DFT results

We ran HSE06 on r²SCAN geometries on an O atom (neighbours Ga at 1.81 Å (which has 3 O), Zn at 2.01 Å (4 O), In at 2.11 Å (5 O); 4.11 Å from the defect) at an O vacancy holding one H (charge 0; as H on metal; the missing O was bonded to 1 Ga and 2 Zn; nearest metals Zn at 1.9 Å, Ga at 1.9 Å, Zn at 2.2 Å, Ga at 2.8 Å and Zn at 2.9 Å) in a-InGaZnO<sub>4</sub> (remark: a learned potential made the glass; the structure isn't a minimum in HSE06; this form is never the stable one in HSE06) and found that its integrated s spin density within the atom's PAW sphere is 0.005 electrons and its spin-up minus spin-down p occupancy of the atom's PAW sphere is 0.067 electrons. When the complex formed by O-site C and O-site S in alpha-quartz SiO<sub>2</sub> in P3<sub>2</sub>21 (charge 0, atom: C with 1 S at 1.78 Å and 2 Si at 1.79 Å, part of the defect) is calculated with HSE06 ΔSCF on r²SCAN geometries (remark: such values missed their lab check), the C 1s core-level shift with respect to C_Si in the 0 charge state is -9.40 eV.